Simulation summary

α-Bi₂Se₃, interstitial Pt atom; r²SCAN+rVV10 (remark: this charge state isn't settled); QTAIM charge of the Pt atom with the defect in the +2 charge state 0.10 e